compound & space group & system & functional & remark & result \\
\hline
TaC & Fm-3m & random distribution of H on the C sublattice, c = 5.8/100 per lattice site, or 12% relative to C sites only & DFT (PBEsol) & - & d_min(H–H) 2.84 Å; minimum interatomic distance r_min for H-C pairs 2.98 Å; minimum interatomic distance r_min for H-Ta pairs 2.02 Å; d_min(C–C) 3.09 Å; minimum interatomic distance r_min for C-Ta pairs 2.13 Å; d_min(Ta–Ta) 3.03 Å \\
Ir & Fm-3m & random distribution of interstitial hydrogen, concentration of 12.0 per 100 host sites & DFT (PBEsol) & - & d_min(H–H) 2.53 Å; minimum interatomic distance r_min for H-Ir pairs 1.86 Å; d_min(Ir–Ir) 2.63 Å \\
RhAl & Pm-3m & random distribution of interstitial hydrogen, concentration of 6.1 per 100 host sites & DFT (PBEsol) & - & d_min(H–H) 1.98 Å; minimum interatomic distance r_min for H-Al pairs 2.01 Å; minimum interatomic distance r_min for H-Rh pairs 1.64 Å; d_min(Al–Al) 2.87 Å; minimum interatomic distance r_min for Al-Rh pairs 2.45 Å; d_min(Rh–Rh) 2.84 Å \\
CoSi2 & Fm-3m & random distribution of interstitial hydrogen, concentration of 5.8 per 100 host sites & DFT (PBEsol) & - & d_min(H–H) 2.19 Å; minimum interatomic distance r_min for H-Co pairs 1.47 Å; minimum interatomic distance r_min for H-Si pairs 1.87 Å; d_min(Co–Co) 3.61 Å; minimum interatomic distance r_min for Co-Si pairs 2.23 Å; d_min(Si–Si) 2.54 Å \\
Mo & Im-3m & randomly placed interstitial H atoms, 3.0 per 100 lattice sites & DFT (PBEsol) & - & d_min(H–H) 2.71 Å; minimum interatomic distance r_min for H-Mo pairs 1.82 Å; d_min(Mo–Mo) 2.61 Å \\
Ru & P63/mmc & randomly placed interstitial H atoms, 6.2 per 100 lattice sites & DFT (PBEsol) & - & d_min(H–H) 2.20 Å; minimum interatomic distance r_min for H-Ru pairs 1.90 Å; d_min(Ru–Ru) 2.57 Å \\
Al3Sc & Pm-3m & random distribution of interstitial hydrogen, 12.0 for every 100 sites of the host lattice, starting from the site picked by a density functional theory search & DFT (PBEsol) & the interstitials may not be on their most stable site & d_min(H–H) 2.00 Å; minimum interatomic distance r_min for H-Sc pairs 1.92 Å; minimum interatomic distance r_min for H-Al pairs 1.79 Å; d_min(Sc–Sc) 3.86 Å; minimum interatomic distance r_min for Sc-Al pairs 2.74 Å; d_min(Al–Al) 2.60 Å \\
IrAl & Pm-3m & random distribution of interstitial hydrogen, concentration of 2.8 per 100 host sites & DFT (PBEsol) & - & d_min(H–H) 2.10 Å; minimum interatomic distance r_min for H-Al pairs 2.08 Å; minimum interatomic distance r_min for H-Ir pairs 1.67 Å; d_min(Al–Al) 2.90 Å; minimum interatomic distance r_min for Al-Ir pairs 2.43 Å; d_min(Ir–Ir) 2.85 Å \\
MoSi2 & I4/mmm & random distribution of interstitial hydrogen, concentration of 12.2 per 100 host sites & DFT (PBEsol) & - & d_min(H–H) 2.04 Å; minimum interatomic distance r_min for H-Mo pairs 1.82 Å; minimum interatomic distance r_min for H-Si pairs 1.71 Å; d_min(Mo–Mo) 3.17 Å; minimum interatomic distance r_min for Mo-Si pairs 2.46 Å; d_min(Si–Si) 2.43 Å \\
NiSi & Pnma & random distribution of interstitial hydrogen, concentration of 12.0 per 100 host sites & DFT (PBEsol) & - & d_min(H–H) 2.95 Å; minimum interatomic distance r_min for H-Ni pairs 1.65 Å; minimum interatomic distance r_min for H-Si pairs 1.92 Å; d_min(Ni–Ni) 2.61 Å; minimum interatomic distance r_min for Ni-Si pairs 2.23 Å; d_min(Si–Si) 2.52 Å \\
Al & Fm-3m & random distribution of interstitial hydrogen, concentration of 2.9 per 100 host sites & DFT (PBEsol) & - & d_min(H–H) 2.70 Å; minimum interatomic distance r_min for H-Al pairs 1.83 Å; d_min(Al–Al) 2.73 Å \\
ZrN & Fm-3m & randomly placed H atoms on N sites, 12.0 per 100 lattice sites, or 24% of the N sites & DFT (PBEsol) & - & d_min(H–H) 3.18 Å; minimum interatomic distance r_min for H-N pairs 3.16 Å; minimum interatomic distance r_min for H-Zr pairs 2.19 Å; d_min(N–N) 3.17 Å; minimum interatomic distance r_min for N-Zr pairs 2.19 Å; d_min(Zr–Zr) 3.09 Å \\
TiN & Fm-3m & random distribution of H on the N sublattice, c = 2.9/100 per lattice site, or 6% relative to N sites only & DFT (PBEsol) & - & d_min(H–H) 2.97 Å; minimum interatomic distance r_min for H-N pairs 2.92 Å; minimum interatomic distance r_min for H-Ti pairs 2.04 Å; d_min(N–N) 2.95 Å; minimum interatomic distance r_min for N-Ti pairs 2.03 Å; d_min(Ti–Ti) 2.87 Å \\